Computed values

1. diamond cubic Si [Fd-3m], Ge on Si's site next to interstitial N, net spin 1 μB at charge 0 and 0 μB at charge -1, in a metastable form at charge 0: DFT (r2SCAN) (remark: such values missed their lab check) emission FWHM at 0 K for electron capture in charge state 0 0.09 eV
2. beta-Si3N4 [P63/m], vacancy of N next to interstitial H, on the N site with 3 Si neighbours at a mean 1.73 Å, net spin 0 μB at charge 0 and 1 μB at charge -1, in a metastable form at charge -1: DFT (r2SCAN) (remark: one charge is never the lowest (negative U); such values missed their lab check) FWHM at 0 K of the luminescence from hole capture by a centre of charge -1 0.55 eV
3. monoclinic hafnium oxide [P2₁/c, No. 14], Nᵢ-Ti_Hf associate, net spin 0 μB at charge -1 and 1 μB at charge -2, in a metastable form at charge -2: hybrid DFT (HSE06) (remark: one charge is never the lowest (negative U); one vibration describes it poorly; the host also self-traps holes; such values missed their lab check) FWHM at 0 K of the luminescence from hole capture by a centre of charge -2 0.43 eV
4. ordered Hf₀.₅Zr₀.₅O₂ [Pc, No. 7], Au_Hf, net spin 1 μB at charge -4 and 0 μB at charge -5, in a metastable form at charge -4: hybrid DFT (HSE06) (remark: one charge is never the lowest (negative U); it has rearranged away from the named sites; an unsure charge correction; such values missed their lab check) emission FWHM at 0 K for electron capture in charge state -4 0.47 eV